First-principles data

At the DFT-HSE06 level, Sb_Al in corundum (alumina) (charge -3, spin 1/2, about C1 symmetry, nucleus: O with 4 Al at 1.82 to 2.00 Å, 3.0 Å from the atom with the most spin) (remark: this charge is never the stable one) shows an isotropic ¹⁷O HFCC of -98.1 MHz, a ¹⁷O anisotropic HFCC A_aniso (A∥ = A_iso + 2A_aniso) of -7.37 MHz, a ¹⁷O quadrupolar coupling constant C_Q of 2.26 MHz, an EFG asymmetry parameter η of 0.11, a local spin population from Voronoi analysis of 0.083 electrons and a PAW-sphere s spin population of the atom of 0.010 electrons.
At the DD-PBE0 on HSE06 geometries level, Pb_Si in low quartz (silica) (charge +1, spin 1/2, about C1 symmetry, nucleus: O with 2 Si at 1.59 to 1.64 Å, 2.49 Å from the atom with the most spin) (remark: HSE06, which gave the structure, may spread the hole too far) shows an isotropic ¹⁷O HFCC of -5.32 MHz, a ¹⁷O anisotropic HFCC A_aniso (A∥ = A_iso + 2A_aniso) of -10.0 MHz, a ¹⁷O quadrupolar coupling constant C_Q of -5.25 MHz and a local spin population from Voronoi analysis of 0.050 electrons.
According to DFT-HSE06, the Zn_Ga–Zn_Ga center in InGaZnO4 (IGZO) in P2/m, monoclinic (Ga and Zn ordered in rows, charge +1, spin 3/2, about Cs symmetry, nucleus: O with 2 Ga at 1.91 to 2.15 Å and 2 Zn at 1.98 to 2.01 Å, 4.32 Å from the atom with the most spin, mean of 2 alike) has an isotropic ¹⁷O HFCC of -4.13 MHz, a ¹⁷O anisotropic HFCC A_aniso (A∥ = A_iso + 2A_aniso) of -4.43 MHz, a local spin population from Voronoi analysis of 0.075 electrons, a PAW-sphere s spin population of the atom of 0.002 electrons and an integrated p spin density inside the atomic PAW sphere of 0.069 electrons.
According to DFT-HSE06, Ru_Hf in monoclinic hafnium oxide (charge -3, spin 1/2, about C1 symmetry, nucleus: O with 3 Hf at 2.05 to 2.15 Å, 3.11 Å from the atom with the most spin) (remark: this charge is never the stable one) has an isotropic ¹⁷O HFCC of -9.76 MHz, a ¹⁷O anisotropic HFCC A_aniso (A∥ = A_iso + 2A_aniso) of -2.72 MHz, a ¹⁷O quadrupolar coupling constant C_Q of -0.78 MHz, an EFG asymmetry parameter η of 0.69, a local spin population from Voronoi analysis of 0.022 electrons and a PAW-sphere s spin population of the atom of 0.001 electrons.
According to DFT-HSE06, Fe_Hf in ordered Hf0.5Zr0.5O2 in Pc, monoclinic (polar orthorhombic phase, Hf and Zr in alternate (001) planes, charge +2, spin 2, about C1 symmetry, nucleus: O with 1 Fe at 1.85 Å, 2 Zr at 2.19 to 2.65 Å and 1 Hf at 2.35 Å, 1.85 Å from the atom with the most spin) (remark: a lower, rearranged state exists; the ground state is unsure) has an isotropic ¹⁷O HFCC of -3.17 MHz, a ¹⁷O anisotropic HFCC A_aniso (A∥ = A_iso + 2A_aniso) of 5.82 MHz, a ¹⁷O quadrupolar coupling constant C_Q of -7.06 MHz, an EFG asymmetry parameter η of 0.11, a local spin population from Voronoi analysis of -0.002 electrons and a PAW-sphere s spin population of the atom of 0.001 electrons.
According to r2SCAN on HSE06 geometries, Cu_Ga in beta-gallium oxide in C2/m, monoclinic (charge 0, spin 1, on the Ga site with 6 O at a mean 2.00 Å, about Cs symmetry, nucleus: O with 3 Ga at 1.87 to 2.07 Å and 1 Cu at 2.05 Å, 2.05 Å from the atom with the most spin, mean of 2 alike) (remark: in a test radical the isotropic part was over 25% off the all-electron value) has an isotropic ¹⁷O HFCC of -25.9 MHz and a ¹⁷O anisotropic HFCC A_aniso (A∥ = A_iso + 2A_aniso) of -11.4 MHz.
According to r2SCAN on HSE06 geometries, N_O in zircon-type hafnium silicate (charge +3, spin 1, about C1 symmetry, nucleus: O with 1 N at 1.29 Å, 1 Si at 1.77 Å and 1 Hf at 2.68 Å, 1.29 Å from the atom with the most spin) (remark: this charge is never the stable one; a lower, rearranged state exists; in a test radical the isotropic part was over 25% off the all-electron value) has an isotropic ¹⁷O HFCC of -27.3 MHz and a ¹⁷O anisotropic HFCC A_aniso (A∥ = A_iso + 2A_aniso) of 13.6 MHz.
According to r2SCAN on HSE06 geometries, interstitial C in monoclinic ZrO2 in P21/c (charge +1, spin 1/2, about C1 symmetry, nucleus: O with 1 C at 1.40 Å and 3 Zr at 2.19 to 2.41 Å, 1.4 Å from the atom with the most spin) (remark: this charge is never the stable one; in a test radical the isotropic part was over 25% off the all-electron value) has an isotropic ¹⁷O HFCC of -26.8 MHz and a ¹⁷O anisotropic HFCC A_aniso (A∥ = A_iso + 2A_aniso) of -15.0 MHz.